Computed values

the gas-phase reaction Ti(OMe)4(NHMe2) → Ti(OMe)4 + HNMe2 was studied in a collision-limit estimate on r²SCAN-D4//PBE0-D3(BJ) (remark: not checked against measurements), where its log10 of the upper limit to the high-pressure-limit rate constant (s⁻¹) at 200 °C equals 12.5.

Within LAK on r²SCAN geometries, an In atom (bonded to 6 O; 2.77 Å from the defect) at interstitial H (charge +1; as a hydroxyl; nearest metals In at 2.6 Å, Zn at 2.7 Å, In at 2.7 Å, In at 2.7 Å and In at 2.8 Å) in In-Ga-Zn oxide (amorphous, 2:1:2 metal atomic ratio) (remark: such values missed their lab check, which had only other elements; a learned potential made the glass) is found to have a ¹¹⁵In quadrupolar coupling constant C_Q of 190 MHz.

A Mg dopant on an Al site in zinc-blende aluminum arsenide [#216] (defects of charge -1 at 1 × 10²⁰ cm⁻³, no scattering by free electrons or holes) was studied in PBEsol (partly with r²SCAN force constants) + T-matrix and Boltzmann transport (remark: the same calculation in r2SCAN missed its lab check on dopants that give free carriers), where its mean inverse phonon lifetime at 0.5 THz from the defect mass difference alone equals 2.5e-05 ns⁻¹, its mean inverse phonon lifetime at 1 THz from the defect mass difference alone equals 0.00047 ns⁻¹, its mean inverse phonon lifetime at 1.5 THz from the defect mass difference alone equals 0.0031 ns⁻¹, its mean inverse phonon lifetime at 2 THz from the defect mass difference alone equals 0.018 ns⁻¹, its mean inverse phonon lifetime at 3 THz from the defect mass difference alone equals 0.13 ns⁻¹ and its mean inverse phonon lifetime at 4 THz from the defect mass difference alone equals 0.12 ns⁻¹.

Within DD-r²SCAN, Mn on Si's site in Si2N2O [Cmc21] (in its lowest form at each charge) (remark: not checked against measurements) is found to have a relaxation volume (charge state -2, electron reservoir at the VBM) of 16.5 Å^3 and a relaxation volume for q = -2, E_F at the CBM of -3.8 Å^3.

Within HSE06, an O-site vacancy complexed with a P dopant on a Si site in quartz (silica) [#154] (total magnetization (μB): 0 for q = +1, 1 for q = 0, metastable minimum for q = 0) (remark: such energies were too low in their lab check) is found to have a vertical defect-to-conduction-band transition energy, initial charge 0 of 4.40 eV and a vertical transition energy for radiative hole capture, initial charge state 0 of 3.43 eV.

A Si-site vacancy in 3C-silicon carbide [#216] (3C polytype, charge -1, spin 3/2, about Td symmetry, nucleus: C with 4 Si at 1.88 to 1.91 Å, 2.96 Å from the atom with the most spin, mean of 12 alike) was studied in r²SCAN on HSE06 geometries (remark: in a test radical the isotropic part was over 25% off the all-electron value), where its ¹³C Fermi contact term a equals 5.56 MHz and its ¹³C anisotropic hyperfine parameter b (A∥ = a + 2b) equals 1.28 MHz.

Within r²SCAN+rVV10, the etch step (*N)2(*NH)SiF + HF(g) → (*N)2SiF2 + *NH2 (HF breaking the Si-N back bond (to *NH), with a neighbouring group of the surface as the proton's relay) on a-Si3N4 with 4.3 NH2/nm² and 4.3 NH/nm² (cleavage of the 1.70 Å bond of the Si initially coordinated by F at 1.61 Å and N at 1.70, 1.78 and 1.82 Å, cell area 1.16 nm²) (remark: not checked against measurements; one patch of a glass that a learned potential made; one site of one small amorphous model; the surface is metastable, as it has a lower form) is found to have an initial-state adsorption energy E_ad (negative for binding) of -0.73 eV.

Within optB88-vdW//rev-vdW-DF2, the reaction Si(CH3)2(N(C(CH3)(NCH3))(CH3))* → Si(CH3)(N(C(CH3)(NCH3))(CH3))* + CH3* on Ru(0001) (remark: the same calculation in rev-vdW-DF2 missed its lab check) is found to have an E_a from the adsorbed reactant of 0.47 eV.

aqueous Nb-O scission with OH⁻ as the etching species (NbO(OH)2-ONbO(OH)2 cluster for Nb2O5) (hydrolysis reaction, 3 additional explicit waters, etchant concentration 1 mol/L) was studied in B3LYP-D4/C-PCM (remark: this method missed its lab check; the metal has fewer neighbors than in many solids, so may react far more easily than its film; the metal may hold too few waters; ωB97M-V's barriers on metals are below measured ones; forms with a further bridge, which can be much lower, were left out), where its Gibbs free energy at 25 °C of the upper point relative to the lower point (points taken from the ωB97M-V barrier) equals 44.5 kJ mol⁻¹.

Within PBE0-D3(BJ)//ωB97X-D3(BJ), the gas-phase dissociative electron attachment e⁻ + GaMeEt → GaEt + CH3⁻ (remark: not checked against measurements) is found to have a thermochemical onset at 0 K of 1.58 eV.

Within r²SCAN, rock salt AlN with Mg on 4.17% of the cation sites and Hf on 4.17% of the cation sites (stress-free, one quasi-random Al44Mg2Hf2N48 cell) (remark: not checked against measurements) is found to have a unit-cell dimension a of 4.082 angstrom.

An O atom (in H2O4Ru; bonded to Ru, and to 2 Si of the surface; one of 2 alike) of reacted RuO4 (split into Ru (on Si), 2 × OH (with H from the slab, on Si) and 2 × O (on Si)) on fully H-covered Si(111) (one terminal H per top Si) (surface concentration Γ = 0.87 nm⁻²) was studied in r²SCAN+rVV10 (remark: other products may be lower), where its O–Ru bond length equals 2.19 angstrom, its smallest r(O–Si) to a substrate atom equals 1.68 angstrom, its length of the longest bond from oxygen to surface silicon equals 1.69 angstrom and its height above the topmost non-hydrogen atom of the adsorbate-free surface equals 0.4 angstrom.

Within PBEsol ΔSCF on r²SCAN+rVV10 geometries, a surface Hf atom (bonded to 5 O and N, and to S of the adsorbate; 1.2 Å below the adsorbate-free surface's top heavy atom) beside intact adsorbed EtSH on aminated monoclinic HfO2(001), with 3.8 bridging NH2 and 3.8 bridging OH per nm² (coverage 0.95 per nm²) (remark: its lab check passed, but had no case like this; the surface is metastable, as it has a lower form; less sure for a transition metal in a compound) is found to have a ΔBE(Hf 4f7/2) vs. the substrate peak of -0.19 eV.

Within r²SCAN+rVV10//PBE0-D3(BJ), the gas-phase reaction Al(Me-amd)I2 → Al(CH3)I2 + CH3NCNCH3 (Me-amd: N,N'-dimethylacetamidinate) (remark: not checked against measurements) is found to have a heat of reaction, ΔH, at 298 K of 280.0 kJ mol⁻¹.

Within r²SCAN+rVV10//rev-vdW-DF2, CH3CC on Co(0001) (remark: the same calculation in rev-vdW-DF2 missed its lab check) is found to have a formation energy with CH4(g) and H2(g) as reference states of 3.25 eV.

Within RPBE-D3//r²SCAN+rVV10, Hf(NMe2)4 adsorbed on GaN(0001), with OH on three in four of the top Ga atoms and H2O on the rest (associative (non-dissociative) adsorption at 0.95 nm⁻²) (remark: not checked against measurements; the slab has an unscreened polarization field; the surface is metastable, as it has a lower form; at best metastable, as a reacted form is lower in r2SCAN+rVV10) is found to have an adsorption energy (negative if bound) of -0.75 eV.